Computed values

Rh7Ga in Fm-3m, Cd_Ga defect, 1 out of 4; HSE06; density of states within about 0.4 eV of the Fermi level: 0.668 states/eV per atom
MnFeHfSi2(100) slab in I-4m2, d_slab = 5.5 Å; PBEsol; net magnetic moment: 0.5 μB/atom
LaPtPdAl2(100) slab in P4/nmm, d_slab = 6.5 Å; optB88-vdW (remark: doubtful: it includes the strain energy of another functional's geometry); surface energy: 1.4 J/m2
Zr3Ag in Pm-3n, Pd_Ag defect, dopant: Pd, 25%; LDA; density of states within about 0.4 eV of the Fermi level: 1.117 states/eV per atom